{"formula": "MgSiB₃", "sg": "P3̄m1, no. 164", "xc": "r²SCAN+rVV10", "density [g/cm³]": 2.42, "energy above competing phases [meV/atom]": 136, "cohesive energy [eV/atom]": 5.11}
{"formula": "Zn₈Co₁₅ScS₃₂", "sg": "R3̄m, no. 166", "xc": "DFT (r2SCAN)", "energy of formation [eV/atom]": -0.70}
{"formula": "La₂₃CmCu₂₄Bi₃₂", "sg": "I4̄, no. 82", "xc": "r²SCAN+rVV10", "volume [Å³/atom]": 25.1}
{"formula": "CdIn₃GeN₅", "sg": "P222₁, no. 17", "xc": "DFT (r2SCAN)", "net moment [μB/atom]": 0.00}
{"formula": "Ag₃TaTe₄", "sg": "I4̄2m, no. 121", "xc": "DFT (r2SCAN)", "density [g/cm³]": 6.55, "energy above competing phases [meV/atom]": 129, "cohesive energy [eV/atom]": 3.34}
{"formula": "Ni₃TeO₆", "sg": "Ia3̄, no. 206", "xc": "r²SCAN+U", "bulk modulus [GPa]": 165}
{"formula": "HfNb₄Si₂Sb", "sg": "C2/m, no. 12", "xc": "DFT (r2SCAN)", "net moment [μB/atom]": 0.00}
{"formula": "(001)-oriented Ta₂Re surface", "sg": "I4/mmm, no. 139", "xc": "DFT (r2SCAN)", "surface energy [J/m2]": 3.61}
{"formula": "GaAsO₄", "sg": "C222₁, no. 20", "case": "Heᵢ center", "xc": "DFT (r2SCAN)", "binding energy of one added He atom [eV]": -0.29, "volume that one added He atom takes up [Å³]": 13.9, "change of the cell's net moment with one He atom added [μB]": 0.00}
{"formula": "NaAuIn₃Pb", "sg": "Cmcm, no. 63", "xc": "DFT (r2SCAN)", "energy of formation [eV/atom]": -0.25}
{"formula": "(0001)-oriented HgSb₂O₆ surface", "sg": "P3̄1m, no. 162", "xc": "HSE06, with the vacuum from r²SCAN+rVV10", "ionisation energy by HSE06 [eV]": 8.19, "electron affinity by HSE06 at the most stable face [eV]": 6.02}
{"formula": "Ag₂HgSnSe₃S", "sg": "Cm, no. 8", "xc": "G₀W₀@r²SCAN (with r²SCAN's spin-orbit coupling added)", "calculated least direct gap by G0W0 with spin-orbit coupling [eV]": 0.36, "calculated excess of the least direct gap over the band gap by G0W0 with spin-orbit coupling [eV]": 0.02}
{"formula": "RbW₃O₇F₅", "sg": "C2/m, no. 12", "xc": "r²SCAN+rVV10", "volume [Å³/atom]": 14.6}
{"formula": "BaLa₂Cu₂O₇", "sg": "I4/mmm, no. 139", "xc": "DFT (r2SCAN)", "remark": "the crystal is unstable", "energy to give off O2 [eV per molecule]": 1.39}
{"formula": "PbRh3O6", "sg": "Cmcm", "case": "(001) surface", "xc": "DFT (r2SCAN)", "work function [eV]": 3.92}
{"formula": "Sc2MgC", "sg": "P4/nmm", "xc": "DFT (r2SCAN)", "density [g/cm³]": 2.85, "energy above competing phases [meV/atom]": 101, "cohesive energy [eV/atom]": 4.70, "states at Fermi level [per eV per atom]": 0.43}
{"formula": "BaLa₂PdPt₂", "sg": "Cmcm, no. 63", "xc": "r²SCAN+rVV10", "energy of formation [eV/atom]": -1.00}
{"formula": "PtIrO₄", "sg": "Cmmm, no. 65", "xc": "DFT (r2SCAN)", "volume [Å³/atom]": 10.8}
{"formula": "Ni₂InSb", "sg": "P6̄m2, no. 187", "xc": "r²SCAN+rVV10", "net moment [μB/atom]": 0.00}
{"formula": "HgCdTe₂", "sg": "R3m, no. 160", "case": "Hᵢ center", "xc": "r²SCAN+rVV10, against HSE06's band edges", "formation energy of interstitial H⁺ at the valence-band top [eV]": 1.05}
{"formula": "TlGaSiSe₄", "sg": "I222, no. 23", "xc": "r²SCAN+rVV10", "net moment [μB/atom]": 0.00}
{"formula": "K₆Tl₃Hg₁₀VS₂₀", "sg": "C2, no. 5", "xc": "DFT (r2SCAN)", "volume [Å³/atom]": 28.0}
{"formula": "FeNi₅Si", "sg": "P4/mmm, no. 123", "xc": "DFT (r2SCAN)", "remark": "the magnetic order is undecided", "net moment [μB/atom]": 0.70}
{"formula": "SrSbF₇", "sg": "P1̄, no. 2", "xc": "hybrid DFT (HSE06)", "calculated band gap [eV]": 6.25}
{"formula": "U₃Ni₃Bi₄", "sg": "I4̄3d, no. 220", "xc": "DFT (r2SCAN)", "energy of formation [eV/atom]": -0.36}
{"formula": "Os₂Si", "sg": "P3̄m1, no. 164", "xc": "r²SCAN+rVV10", "volume [Å³/atom]": 13.3}
{"formula": "Sm₂Ge₂O₇ pyrochlore", "case": "ion: Cu, by: interstitial, directions: 1", "xc": "a search for hops corrected in HSE06 (with a learned potential, which alone relaxed some or all structures)", "migration barrier for interstitial Cu along the easiest path, by HSE06 [eV]": 1.73}
{"formula": "GaAsO3", "sg": "P6322", "xc": "DFT (r2SCAN)", "density [g/cm³]": 4.62, "energy above competing phases [meV/atom]": 25, "cohesive energy [eV/atom]": 4.50}
{"formula": "(001)-oriented Cs₂Li₂SiO₄ surface", "sg": "P1̄, no. 2", "xc": "DFT (r2SCAN)", "surface energy [J/m2]": 0.30}
{"formula": "(101)-oriented NbZnGa₂ surface", "sg": "I4/mmm, no. 139", "xc": "RPBE", "adsorption energy of CO by RPBE [eV]": -1.51}
{"formula": "BaGeSiO₅", "sg": "P2₁2₁2₁, no. 19", "xc": "hybrid DFT (HSE06)", "calculated least direct gap [eV]": 5.64, "density [g/cm³]": 4.11, "energy above competing phases [meV/atom]": 22}
{"formula": "(112̄)-oriented Ti₈P₉ surface", "sg": "C2/m, no. 12", "xc": "DFT (r2SCAN)", "work function [eV]": 4.38}